First-principles data

Crystal & Space group & Theory & Energy of mixing from BaPb2 and CaPb2 in the Pnma structure [meV/atom] \\
\hline
ordered Ba$_{0.875}$Ca$_{0.125}$Pb$_2$ & Pm & HISS & -0.285 \\